Formula; Space group; System; Method; Remark; Result
Cs2PbO3; Cmcm; holes; r2SCAN+SOC; The holes are so heavy that they may hop rather than move in bands, which the calculation assumes; "thermopower S with 1e+18 carriers/cm³ at 900 K 879 μV K⁻¹; thermopower S with 1e+19 carriers/cm³ at 900 K 681 μV K⁻¹; thermopower S with 1e+20 carriers/cm³ at 900 K 483 μV K⁻¹; thermopower S with 1e+21 carriers/cm³ at 900 K 287 μV K⁻¹"
Y2ZnS4; Fd-3m; electrons; HSE06+SOC; -; "thermopower S with 1e+18 carriers/cm³ at 900 K -474 μV K⁻¹; thermopower S with 1e+19 carriers/cm³ at 900 K -279 μV K⁻¹; thermopower S with 1e+20 carriers/cm³ at 900 K -114 μV K⁻¹"
Ba₂VS₄; P2₁/m, monoclinic; -; r2SCAN+rVV10; -; net spin moment 0.14 Bohr magnetons per atom
Mg2ZnSeS2; Cmc21; -; r2SCAN; -; "avg. on-site spring constant k of Mg 108 N/m; avg. on-site spring constant k of Zn 102 N/m; avg. on-site spring constant k of Se 128 N/m; avg. on-site spring constant k of S 130 N/m"